Computed values

Formula; Symmetry; Case; Theory; Remark; Hole conductivity effective mass (directional harmonic mean) [m₀]; experiment
Mg3HgS4; P3m1, #156; on the lattice of Cd3HgS4; r2SCAN; -; 0.501; -
dolomite-type CaB2SnO6; -; -1% biaxial strain in the (10-10) plane; PBE; doubtful; 2.529; -
Sn2ZrTiO6; Fm-3m; -; r2SCAN; -; 0.394; -
CdTe; -; -; GLLB-SC; -; 0.198; hole mass = 0.75 m_e (zincblende)